{"formula": "PdAu₇", "sg": "Fm3̄m", "xc": "hybrid DFT (HSE06)", "energy of formation [eV/atom]": -0.06}
{"formula": "MnFe₅Co₂", "sg": "Cmm2", "xc": "MACE-MPA-0 (machine-learned potential)", "energy of formation [eV/atom]": 0.03}
{"formula": "LaGaSbBi", "sg": "C222₁", "xc": "DFT (r2SCAN)", "energy of formation [eV/atom]": -0.76}
{"formula": "Rh2AgZn3", "sg": "Cmmm", "xc": "DFT (r2SCAN)", "energy of formation [eV/atom]": -0.37}
{"formula": "Cr₂PdTe₆", "sg": "P3̄1m", "xc": "hybrid DFT (HSE06)", "remark": "doubtful: it includes the strain energy of another functional's geometry", "energy of formation [eV/atom]": -0.37}
{"formula": "BaSr₃Cu₂As₂O₂", "sg": "Pm", "xc": "SOGGA11", "energy of formation [eV/atom]": -1.28}
{"formula": "Au10ZnAgSb2", "sg": "I4/mmm", "xc": "DFT (r2SCAN)", "energy of formation [eV/atom]": 0.01}
{"formula": "Gd2Co7-type La₂Ni₇", "xc": "DFT (r2SCAN)", "energy of formation [eV/atom]": -0.26, "observed": "La2Ni7 (P63/mmc): formation enthalpy = -216 kJ/mol"}
{"formula": "Sc₃BiSe₄TeS", "sg": "Cm", "xc": "r2SCAN+rVV10", "energy of formation [eV/atom]": -1.46}
{"formula": "Al₇As₅Sb₂", "sg": "Imm2", "xc": "MS1", "remark": "doubtful: it includes the strain energy of another functional's geometry", "energy of formation [eV/atom]": -0.48}
{"formula": "MgPdGa", "sg": "Pnma", "xc": "DFT (LDA)", "remark": "doubtful: it includes the strain energy of another functional's geometry", "energy of formation [eV/atom]": -0.61}
{"formula": "Cs₂SnF₆", "sg": "P3̄m1", "xc": "SevenNet-l3i5 (machine-learned potential)", "energy of formation [eV/atom]": -2.81}
{"formula": "Ni₃GaTe₂", "sg": "P6₃/mmc", "xc": "HSE06+D3(BJ)", "remark": "doubtful: it includes the strain energy of another functional's geometry", "energy of formation [eV/atom]": -0.36}
{"formula": "Fr₂Ni₃S₄", "sg": "Fmmm", "xc": "DFT (r2SCAN)", "energy of formation [eV/atom]": -0.88}
{"formula": "Co₃Ni₃Cu₄", "sg": "P3m1", "xc": "r2SCAN+rVV10", "energy of formation [eV/atom]": 0.02}
{"formula": "SmAuBi₂", "sg": "P4/nmm", "xc": "DFT-PBEsol", "energy of formation [eV/atom]": -0.60}
{"formula": "Ta₄GaGeC₂", "sg": "P6̄m2", "xc": "hybrid DFT (HSE06)", "remark": "doubtful: it includes the strain energy of another functional's geometry", "energy of formation [eV/atom]": -0.61}
{"formula": "FePtMn₆", "sg": "P6̄m2", "xc": "DFT (r2SCAN)", "remark": "doubtful: it includes the strain energy of another functional's geometry", "energy of formation [eV/atom]": 0.40}
{"formula": "La3YBi4", "sg": "Cmmm", "xc": "LAK", "remark": "doubtful: it includes the strain energy of another functional's geometry", "energy of formation [eV/atom]": -1.09}
{"formula": "RbKMg₆Cd₂P₆", "sg": "Fmm2", "xc": "DFT (r2SCAN)", "energy of formation [eV/atom]": -0.66}
{"formula": "In8As2PSb5", "sg": "Cm", "xc": "PET-MAD-S 1.6+D3(BJ) (machine-learned potential)", "energy of formation [eV/atom]": -0.24}
{"formula": "YScN₂", "sg": "I4₁/amd", "xc": "AM05", "remark": "doubtful: it includes the strain energy of another functional's geometry", "energy of formation [eV/atom]": -2.02}
{"formula": "Pt₄AgCu₅", "sg": "P4/mmm", "xc": "DFT (r2SCAN)", "energy of formation [eV/atom]": -0.12}
{"formula": "CaY₂O₄", "sg": "Fd3̄m", "xc": "hybrid DFT (HSE06)", "energy of formation [eV/atom]": -3.49}